Computed values

With G0W0 from r²SCAN + r²SCAN relaxation energies, we obtain for a substitutional Ru impurity at the Nb site in B-Nb2O5 (C2/c) (remark: less sure for a partly filled d or f shell; a charge may not be stable; the host's gap is unsure; not converged with the cell's size; not checked against measurements) a (3+/2+) level relative to the valence band maximum of 0.73 eV.
With HSE06 on r²SCAN geometries, we obtain for a Ga atom (neighbours O at 1.87, 1.90, 1.91, 2.01 and 2.02 Å; nearest metal Ga at 2.87 Å; 5.08 Å from the defect) at an O vacancy (charge +1; the missing O was bonded to 1 In, 2 Ga and 1 Zn; nearest metals Ga at 1.8 Å, Zn at 2.3 Å, Ga at 2.4 Å, In at 2.5 Å and Ga at 3.6 Å) in amorphous In-Ga-Zn oxide (In:Ga:Zn = 1:2:1) (remark: a learned potential made the glass; this form is never the stable one in HSE06) a s-projected atomic spin population (PAW sphere) of 0.003 electrons, a p spin population ρp inside the atom's PAW sphere of 0.002 electrons and a local d spin magnetization in the PAW sphere of 0.001 electrons.
With ωB97X-D3(BJ), we obtain for gaseous ZrCp2Cl2⁻ (doublet, anion of: dichlorobis(cyclopentadienyl)zirconium) a ZPE correction of 4.662 eV.
With RPBE//rev-vdW-DF2, we obtain for the reaction Ru(acac)2* → Ru(CH3C(O)CC(CH3)O)(acac)* + H* on Ru/Si-terminated CsCl-type RuSi(110) (acac: acetylacetonate) (remark: this method puts whole depositions too far uphill) a reaction energy E_rxn, non-interacting separate adsorbates of 0.49 eV.
Calculations on Si at the Cu(111)/TiN(111) coincidence interface with N-terminated TiN (one solute atom per 0.66 nm², matched at 4:3 surface cells, rotated by 30°, TiN strained by -2.4% and -2.4%) with PBEsol (remark: the same calculation in r2SCAN missed its lab check; an idealized interface, with no sites tried inside the TiN) yield a change in ideal work of separation per segregant atom, Rice-Wang thermodynamic model, segregant on the Cu fracture surface (negative if embrittling) of -0.03 eV.
With r²SCAN ΔSCF, we obtain for an O atom (of a hydroxyl; neighbours Zn at 2.00 Å (which has 4 O), In at 2.33 Å (5 O), In at 2.48 Å (4 O); H at 0.971 Å; 0.97 Å from the defect) at interstitial H (charge -1; as a hydroxyl; nearest metals Zn at 2.5 Å, In at 2.8 Å, Ga at 2.9 Å, In at 2.9 Å and Ga at 3.5 Å) in underdense amorphous InGaZnO4 of density 4.75 g/cm³ (remark: a learned potential made the glass; it may ionize in a larger cell; metals trap two of the electrons, and in HSE06 such forms are almost never as stable as charge +1; includes a lasting rearrangement of the glass; without the cell's charged background, about 0.2 eV higher per unit of positive charge) an O 1s chemical shift in binding energy, referenced to the average of all O sites in the defect-free film of 0.84 eV.
With rev-vdW-DF2//r²SCAN+rVV10, we obtain for the reaction HCl(g) → Cl(surface) + 1/2 H2(g) on Cl-covered Cu(100) at a coverage of 11.8 Cl atoms/nm², starting from the clean surface (1.01 nm² cell) (remark: r2SCAN+rVV10 missed its lab check; a rebuilt layer, which a real surface needn't reach) an integral reaction energy at this coverage, averaged from zero coverage of -0.73 eV.
Calculations on the gas-phase reaction CH3NCH2 → CH2N + CH3 with ωB97M(2)//PBE0-D3(BJ) yield a ΔrH(298 K) of 309.4 kJ/mol.
With rev-vdW-DF2, we obtain for the band of the Si-O stretch of OH bonded to Hf and Si (mixed with the motion of the slab's own bonds; one mode per cell) at the reacting site after the step Hf-O-H* + ZrCl4 → Hf-O-ZrCl3* + HCl (earlier: HfCl4 binds at O-H and loses Cl as HCl, then H2O replaces the grafted group's Cl with OH, releasing HCl (three times)) on hydroxylated α-cristobalite SiO2(101) (single silanols, 4.9 OH/nm²) (1.6 nm² cell) (remark: not checked against measurements; the product may have lower forms; less sure, as it couples to atoms that were held) an IIR per cell (E ⊥ surface) of 7.0 km/mol.
With vdW-DF2, we obtain for SiH3Cl on unpassivated, bare Ir(111) (coverage 0.98 per nm², reacted: split into SiCl (on Ir) and 3 × H (on Ir), 3 Si-H bonds opened) (remark: the same calculation in r2SCAN+rVV10 missed its lab check) an energy of reactive adsorption from the gas phase, negative for exothermic adsorption of -1.88 eV.
With r²SCAN + Boltzmann transport with a constant mean free path, we obtain for Ge4Na3Pt4 (I-43m) (r2SCAN structure) (remark: not checked against measurements) an orbital MR (B ⊥ I, Bλ = 100 T nm, three-axis average) of 2.5 %, an orbital MR (B ⊥ I, Bλ = 1000 T nm, three-axis average) of 35 %, a longitudinal orbital MR ratio [ρ(B) − ρ(0)]/ρ(0) at Bℓ = 100 T nm, three-axis mean of 1.4 % and a longitudinal orbital MR ratio [ρ(B) − ρ(0)]/ρ(0) at Bℓ = 1000 T nm, three-axis mean of 17 %.
Calculations on a free-standing (001) film of 6 cation layers cut from monoclinic (P21/c) ZrO2 (with 2 HCl taken up on each face per 27 Å² cell) with r²SCAN+rVV10 (remark: the same calculation in HSE06 missed its lab check; sensitive to the arrangement of H; the k-mesh can miss a band edge) yield an IE from the bulk valence band edge (two-face mean) of 9.00 eV.
With scalar-relativistic MP2, we obtain for an isolated pair of neutral Br and Bi atoms (lowest electronic state found, classical scattering by the repulsive part of the potential, by centre-of-mass energy) (remark: not checked against measurements) a diffusion cross section at 100 eV of 5.52 Å², a diffusion cross section at 300 eV of 3.50 Å², a diffusion cross section at 1000 eV of 1.98 Å² and a diffusion cross section at 3000 eV of 1.08 Å².
Calculations on HfI4 adsorbed on hydroxylated α-Al2O3(0001) with 15.3 × 10¹⁴ bridging OH per cm² (coverage 0.73 per nm², intact) with ωB97M-V//r²SCAN+rVV10 (remark: not checked against measurements) yield an Ead (negative values indicate attraction to the surface) of -3.14 eV.
Calculations on the 13 O atoms (those within 4 Å of the defect) at an O vacancy holding two H (charge 0; as two H on metals; the missing O was bonded to 2 Ga and 1 Zn; nearest metals Ga at 1.9 Å, Ga at 2.0 Å, Zn at 2.2 Å, Ga at 3.1 Å and Ga at 3.2 Å) in amorphous In-Ga-Zn oxide (In:Ga:Zn = 1:3:2) with r2SCAN (remark: not checked against measurements; a learned potential made the glass) yield an average defect-induced change in the initial-state O 1s binding energy of the same atoms of -0.14 eV.
With DD-PBE0 on HSE06 geometries, we obtain for a substitutional Pt impurity at the Zn site in wurtzite OZn (P63mc) (charge +1, spin 1/2, about Cs symmetry, nucleus: Pt with 5 O at 2.03 to 2.21 Å, part of the defect and with the most spin) (remark: transition-metal guests' couplings missed their lab check; much of the isotropic part may be the PAW potential's error; the orbital term is left out, and may be large) an isotropic hfcc for ¹⁹⁵Pt of 1144 MHz.
With r²SCAN + defect scattering theory, we obtain for a substitutional In impurity at the Al site in AlRu (Pm-3m) (remark: not checked against measurements) a dρ_0/dc (c → 0) of 0.722 μΩ cm per at.%.
Calculations on an O atom (bonded to 4 Zn; 3.18 Å from the defect) at an O vacancy holding one H (charge +1; as H on metal; the missing O was bonded to 1 Ga and 2 Zn; nearest metals Ga at 1.7 Å, Zn at 1.9 Å, Zn at 2.9 Å, Ga at 3.4 Å and Zn at 3.4 Å) in amorphous In-Ga-Zn-O (In:Ga:Zn = 1:1:4) with LAK on r²SCAN geometries (remark: such values missed their lab check; a learned potential made the glass) yield an electric quadrupole coupling constant C_Q of the O-17 nucleus of -2.03 MHz.
Calculations on an F atom (bonded to C; one of 2 alike) of intact adsorbed CHF3 on hydroxylated monoclinic HfO2(-111), with 2.3 terminal OH and 2.3 bridging OH per nm² (coverage 0.76 per nm²) with PBEsol ΔSCF on r²SCAN+rVV10 geometries (remark: not checked against measurements) yield a F 1s BE shift (reference: F attached to C in CHF3 vapor) of -0.90 eV.
Calculations on the aqueous cleavage of the Si-O bond of Si((CH2)3NH2)(OH)2-OSiH3 (a cluster model of a low-k film or a silane's monolayer) by OH⁻ (3 further explicit waters, etchant at 1 mol/L, associative path) with r²SCAN-D4/SMD//B3LYP-D4 (remark: this method missed its lab check) yield a free energy of the pre-reaction complex with respect to the isolated reactants at 25 °C of -8.2 kJ/mol, a ΔG_TS1 relative to the sum of the isolated reactants (Si–O bond making, T = 25 °C) of 55.2 kJ/mol, a relative Gibbs energy of the intermediate adduct (25 °C, separated reactants taken as zero) of 36.2 kJ/mol, a ΔG of TS2 vs. separated reactants (Si–O cleavage, 25 °C) of 50.9 kJ/mol and a relative free energy of the product complex (PC) at 25 °C, with the sum of the isolated reactants set to zero of -8.9 kJ/mol.
With RPBE//r²SCAN+rVV10, we obtain for the reaction H2 → H* + H* on W(110), with half a layer of O in threefold hollows (2×1) (1.13 nm² cell) (remark: not checked against measurements) a reaction energy from the separated reactants to the adsorbed products of -0.63 eV.
With rev-vdW-DF2//r²SCAN+rVV10, we obtain for the reaction SiHCl3(g) → SiHCl2* + Cl* (dissociative adsorption; the two halves go to the two atoms of one dimer) at whichever two nearby dimer atoms give the lowest path (bare Ge and bare Ge) on clean Si(001)-2×1, with its top layer of Ge (2.36 nm² cell) (remark: not checked against measurements) an E_ads before reaction (negative = bound) of -0.39 eV and an E(product) − E(separated reactants) of -1.47 eV.
Calculations on a Si dangling bond (backed by three Si) near the interface of HfO2/SiO2 on Si(001) (model 2) (0.6 Å into the Si from interface 1, the upper (001) face of Si against SiO2, total charge 0, reaction: Si• + H2 → Si-H + H) with r²SCAN+rVV10 (remark: one path at one site in one model; the end is hardly a minimum; the products have a lower arrangement; the same calculation in HSE06 missed its lab check) yield an EFS − E(DB⁰) − E(H2, gas) of 1.01 eV.
With HSE06 on r²SCAN+rVV10 geometries, we obtain for an isolated slab with 2 metal-atom layers built from bulk P42/nmc Hf0.5Zr0.5O2 in the (001) orientation (indexed on a 3.6 × 3.6 × 5.2 Å cell, Hf and Zr in alternate planes, in-plane lattice relaxed, with areas as cut, bare, held to its symmetry) (remark: not checked against measurements) a polymorph energy of the bulk from which the slab was cut, measured from the monoclinic (P21/c) bulk of 124.3 meV per cation.